Computed values

Formula	Symmetry	Functional	Result
Mg<sub>5</sub>Ni<sub>6</sub>In intermetallic	Cmmm	DFT-r2SCAN	plasma frequency 5.42 eV; rms Fermi velocity 6.97 ×10⁵ m/s; resistivity times mean free path 12.8 ×10⁻¹⁶ Ω m²; lowest plasma frequency 5.33 eV; highest plasma frequency 5.53 eV; resistivity times mean free path along best axis 12.1 ×10⁻¹⁶ Ω m²
RbUV2O8	P-3m1	r²SCAN+U	nearest neighbours (V–O) 1.61 Å; nearest neighbours (U–O) 2.14 Å; nearest neighbours (Rb–O) 3.10 Å
Mg2TeSe	P3m1	r²SCAN+rVV10	hole mass (in the ab plane) 0.81 m_e; hole mass (along c) 10 m_e
TaP<sub>2</sub>O<sub>7</sub>	P2<sub>1</sub>	DFT-r2SCAN	nearest neighbours (P–O) 1.51 Å; nearest neighbours (Ta–O) 1.99 Å
V<sub>5</sub>O<sub>9</sub> (vanadium oxide)	P1	r²SCAN+U shifted to the HSE06 gap	computed onset above band gap 0.08 eV; onset of direct absorption at 10 per μm 1.70 eV; direct absorption at 589 nm 29 per μm; efficiency of an ideal solar cell 0.5 μm thick by direct absorption 30.1 %
NaLi<sub>2</sub>RhF<sub>6</sub> (sodium lithium rhodium fluoride)	R3	DFT-HSE06	computed least direct gap 4.72 eV; computed band gap with spin-orbit coupling 4.62 eV; computed least direct gap with spin-orbit coupling 4.64 eV
Ca<sub>6</sub>Au<sub>3</sub>N (calcium gold nitride)	P2<sub>1</sub>/c	DFT-r2SCAN	mean Bader basin volume (Ca) 15.8 Å³; mean Bader basin volume (Au) 47.3 Å³; mean Bader basin volume (N) 22.2 Å³
Pd<sub>13</sub>In<sub>3</sub> intermetallic	Amm2	DFT-r2SCAN	plasma frequency 4.35 eV; rms Fermi velocity 4.66 ×10⁵ m/s; resistivity times mean free path 13.2 ×10⁻¹⁶ Ω m²; lowest plasma frequency 4.19 eV; highest plasma frequency 4.48 eV; resistivity times mean free path along best axis 12.6 ×10⁻¹⁶ Ω m²
La<sub>2</sub>GaAs (lanthanum gallium arsenide)	Cmcm	r²SCAN+rVV10	states at the Fermi level per eV per atom of its element (La 5d) 0.69; states at the Fermi level per eV per atom of its element (La 4f) 0.047; states at the Fermi level per eV per atom of its element (Ga 4s) 0.005; states at the Fermi level per eV per atom of its element (Ga 4p) 0.45; states at the Fermi level per eV per atom of its element (As 4s) 0.002; states at the Fermi level per eV per atom of its element (As 4p) 0.081
Sr<sub>2</sub>PdIn<sub>3</sub> intermetallic	P6<sub>3</sub>/mmc	DFT-r2SCAN	electrons per atom (filled shells, Pd 4d) 9.4; band centre from the Fermi level (filled shells, Pd 4d) -2.83 eV; electrons per atom (filled shells, In 5s) 1.3; band centre from the Fermi level (filled shells, In 5s) -5.51 eV; electrons per atom (filled shells, In 5p) 2.5; band centre from the Fermi level (filled shells, In 5p) -2.34 eV
CuHfNS	R-3m	r²SCAN with spin–orbit coupling	valence spin splitting 0.00 meV; valence spin splitting coefficient α 0.00 eV Å; conduction spin splitting 0.00 meV; conduction spin splitting coefficient α 0.00 eV Å
Fr<sub>2</sub>TaPo<sub>3</sub>O<sub>12</sub>	R-3m	DFT-r2SCAN	unscreened plasma energy of free electrons 1.60 eV; least unscreened plasma energy over polarisations 1.53 eV; lowest plasmon 13.71 eV; interband onset 0.61 eV; sunlight absorbed by an opaque piece 82 %; daylight through a 10 nm film 76 %